Computed values

compound, space group, theory, result
CsNa2Cd2F7, I4/mmm, r²SCAN, magnitude of CQ(Na) 1.36 MHz; highest ν_NQR(Na) 0.680 MHz; Vzz(Cd) -1.76 ×10²¹ V/m²; (Vxx − Vyy)/Vzz at the Cd site 0.00
LaCu2GaSn, P4/nmm, r²SCAN, magnitude of CQ(Ga) 20.7 MHz; highest ν_NQR(Ga) 10.3 MHz; Vzz(Sn) 5.02 ×10²¹ V/m²; (Vxx − Vyy)/Vzz at the Sn site 0.00
orthorhombic SrCaZnSbAs, "Cmc21, No. 36", r²SCAN+rVV10, magnitude of CQ(As) 86.7 MHz; highest ν_NQR(As) 45.8 MHz
rhombohedral Na4BiSb3Te8, "R-3m, No. 166", r²SCAN+rVV10, magnitude of CQ(Sb) 20.5 MHz; highest ν_NQR(Sb) 6.06 MHz